First-principles data

- LaCaB5O10 (P21/c, No. 14): DFT (r2SCAN) average volume of calcium atoms by Bader partitioning 11.4 Å3, average volume of lanthanum atoms by Bader partitioning 17.9 Å3, average volume of boron atoms by Bader partitioning 1.3 Å3, average volume of oxygen atoms by Bader partitioning 13.3 Å3
- TiTa6Nb (Amm2): DFT (r2SCAN) calculated band gap E_g 0.00 eV
- ZnCa2As2 (Ibam, No. 72): r²SCAN shifted to the HSE06 gap calculated E_onset − E_g 0.84 eV, lowest photon energy with direct absorption coefficient α_dir ≥ 10 μm⁻¹ 2.51 eV, direct absorption coefficient at 589 nm 2.2 per μm, ideal PCE at 0.5 μm absorber thickness (direct transitions only) 12.3 %
- V4O7F5 (P1, No. 1): r²SCAN+U shifted to the HSE06 gap long-wavelength refractive index 2.11, ion-clamped dielectric constant 4.46, refractive index n (λ = 589 nm) 2.22, long-wavelength birefringence 0.417, birefringence at 589 nm 0.501, ν_d 12
- In2PbNaI6 (R3, No. 146): r²SCAN+rVV10 density of states at the Fermi level with spin-orbit coupling 0.33 per eV per atom
- SnTiZr2 (P4/mmm, No. 123): DFT (r2SCAN) Ti NQCC (absolute value) 15.6 MHz, highest nuclear quadrupole resonance frequency of titanium 3.34 MHz, electric field gradient V_zz at Sn -2.15 ×10²¹ V/m², Sn quadrupolar asymmetry parameter η_Q 0.00
- AcBa2NaSe4 (P2/m, No. 10): r²SCAN+rVV10 m_e* 0.46 m_0
- Ga4Pt3CoY2 (P-4m2, No. 115): DFT (r2SCAN) product of resistivity and electron mean free path along the least favourable axis 24.8 ×10⁻¹⁶ Ω m²